First-principles data

r2SCAN+rVV10 run on alpha-gallium oxyhydroxide (space group Pnma, no. 62) finished: compression modulus = 148 GPa